DFT results

When the (110) orthorhombic HfTiSi2 surface in Pmc2_1, #26 (9.0 Å slab) is calculated with LDA, the DOS within ~0.2 eV of EF is 0.754 states/eV per atom.

We ran PBE on the (010) B27 titanium monosilicide surface (3.6 Å slab) and found that its DOS within ~0.2 eV of EF is 0.856 states/eV per atom.

We ran PBE on rhombohedral AlCu in R-3m, #166 and found that its DOS within ~0.2 eV of EF is 0.310 states/eV per atom and its average vF is 9.495 10⁵ m/s.

We ran PBEsol on the (11-20) rhombohedral GaSbP6 surface in R3m, #160 (14.5 Å slab) and found that its DOS within ~0.2 eV of EF is 0.190 states/eV per atom.